Calculated properties

Crystal & Symmetry & Case & Functional & Remark & Electron effective mass [mₑ] & experiment \\
\hline
Al2PAs & P3m1 & - & PBE & doubtful & 0.33 & - \\
GaAl$_{2}$N$_{3}$ & I4/mmm, no. 139 & -1.5% (100) biaxial strain & LDA & - & 0.48 & - \\
zinc selenide & - & - & PBE & - & 0.10 & electron mass 0.16 m_e (cubic) \\
lead magnesium tungstate & Fm-3m, no. 225 & same cell size and shape as Ba$_{2}$MgWO$_{6}$ & TASK & - & 1.11 & - \\
germanium disulfide & I-42d, no. 122 & same cell size and shape as GeSe$_{2}$ & PBEsol & - & 0.55 & - \\
ordered Sc$_{0.5}$Al$_{0.5}$N & P3m1, no. 156 & - & PBE & doubtful & 0.80 & - \\
chalcopyrite lithium gallium telluride & - & - & LDA & - & 0.47 & - \\
NaN3 & R-3m & +2% uniaxial strain along [11-20] & r²SCAN & doubtful: the cells may differ in a second way, such as a distortion that only some of them made, so their differences needn't come from the stated change & 1.03 & - \\
aluminum arsenide & - & ε$_{biax}$ = +2% in the (111) plane, all other strains zero & PBE & - & 0.33 & unstrained AlAs (F-43m): electron mass 0.71 m_e (low temperature) \\
Ga2AlN3 & P3m1 & - & PBEsol & - & 0.20 & - \\
magnesium germanium nitride & R3m, no. 160 & - & PBEsol & doubtful: the gap is so narrow that the bands may be inverted & 0.11 & - \\
CdBeSSe & R3m & - & PBE & - & 0.18 & - \\